Computed values

AgPt$_2$B (space group R$\bar{3}$m, no. 166) by DFT (r2SCAN) => average Bader charge of Pt -0.29 e, average Bader charge of Ag 0.14 e, average Bader charge of B 0.45 e